* second intermediate in the aqueous cleavage of the Si-P bond of Si(OH)3-PH2 (a cluster model of phosphorus-doped silicon) by OH⁻, 3 further explicit waters, etchant at 1 mol/L, associative path; at this point: with the bond broken and a new group on the center: B3LYP-D4/C-PCM silicon–phosphorus separation along the bond to the leaving group 4.010 Å